First-principles data

RPBE predicts that Ru substituting for Cu at the Σ5 (210)[001] symmetric tilt grain boundary in fcc Cu (one Ru atom per 0.14 nm² of boundary, pulled along its normal at 0 K with the lateral lattice held, 30-site bicrystal 3.6 Å across at its narrowest with boundaries 12 Å apart, strain counted from the clean bicrystal's length, tension positive) has a normal component of stress at 0% extension of -0.5 GPa, a normal component of stress at 3% extension of 4.3 GPa, a normal component of stress at 6% extension of 8.1 GPa, a normal component of stress at 9% extension of 10.9 GPa, a normal component of stress at 12% extension of 13.0 GPa and a normal component of stress at 15% extension of 14.5 GPa. r2SCAN gives interstitial N at the Σ5 (310)[001] symmetric tilt grain boundary in bcc Mo (areal density of 1 N per 0.31 nm² of interface, extension normal to the interface at 0 K, in-plane cell vectors frozen, 52-site bicrystal, minimum width 5.2 Å, interfaces 13 Å apart, strain relative to the N-free bicrystal length, tensile stress positive) a normal component of stress at 12% extension of 24.4 GPa. PBEsol gives the symmetric [1-210]-tilt grain boundary on (10-13) in hcp Ru (44-site bicrystal, 2.7 Å wide at its narrowest, GBs every 13 Å, 450 eV basis cutoff, strained along the GB normal at 0 K with lateral lattice constants fixed, ε = 0 at the pristine bicrystal length, positive = tensile) (remark: not fully relaxed) a normal component of stress at 15% extension of 25.3 GPa. r2SCAN predicts that the Σ3 (111)[1-10] symmetric tilt grain boundary in fluorite NiSi2 (30-site bicrystal, 3.8 Å wide at its narrowest, GBs every 16 Å, 450 eV basis cutoff, strained along the GB normal at 0 K with lateral lattice constants fixed, ε = 0 at the pristine bicrystal length, positive = tensile) has a normal component of stress at 0% extension of 0.1 GPa, a normal component of stress at 3% extension of 7.3 GPa, a normal component of stress at 6% extension of 12.3 GPa and a normal component of stress at 9% extension of 14.3 GPa. r2SCAN predicts that Bi substituting for Al at the Σ9 (221)[1-10] symmetric tilt grain boundary in fcc Al (one Bi atom per 0.48 nm² of boundary, pulled along its normal at 0 K with the lateral lattice held, 80-site bicrystal 5.6 Å across at its narrowest with boundaries 14 Å apart, strain counted from the clean bicrystal's length, tension positive) (remark: not fully relaxed; a rearranged structure's, as it has already given way in part) has a normal component of stress at 24.75% extension of 4.1 GPa, a normal component of stress at 25.5% extension of 4.1 GPa and a normal component of stress at 27% extension of 4.6 GPa.